DFT results

compound  system  functional  remark  result
amorphous SiO2 slab terminated with OH at an areal density of 4.1 nm⁻²  etch step (*O)SiF3 + MeOH(g) → *OH + SiF3(OCH3)(g) (MeOH breaking the last Si-O back bond; once the site has reacted with 2 HF), at the Si that starts bonded to F at 1.56, F at 1.57, F at 1.57 and O at 1.60 Å, whose 1.60 Å bond breaks, 1.45 nm² cell  rev-vdW-DF2//r2SCAN+rVV10  not checked against measurements; a better way to the gas may need less; one patch of a glass that a learned potential made; one site of one small amorphous model; the surface is metastable, as it has a lower form  energy required to desorb the volatile reaction product 0.61 eV
bare α-Al2O3(0001)  etch step *OH + *OH → *O + H2O(g) (H2O forming from OH and a neighbouring OH; once the site has reacted with 2 HCl), 1.37 nm² cell  rev-vdW-DF2//r2SCAN+rVV10  not checked against measurements  reaction energy of the product desorption step 1.18 eV
Pt(111) at a terrace loading of 0.9 O/nm²  etch step *Pt + *O → PtO(g) (the Pt is an adatom, and takes O from the terrace), 1.07 nm² cell  r2SCAN+rVV10  not checked against measurements; its electronic state is in doubt; the open-shell product is less sure; the product is barely a minimum  reaction energy of the product desorption step 3.41 eV
hydrogen-passivated (2×1) reconstruction of the germanium (001) surface, outside the reaction site  reaction GeH3* + H* → GeH2* + H2(g) (elimination from an adsorbed fragment; the group's H leaves with the other site's H) at neighbouring atoms of two dimers in one row (Ge-GeH3 and Ge-H), 2.56 nm² cell  HSE06-D3(BJ)//r2SCAN+rVV10 with a CCSD(T) cluster correction  not checked against measurements; includes a rearrangement after desorption  E_des (product) -1.37 eV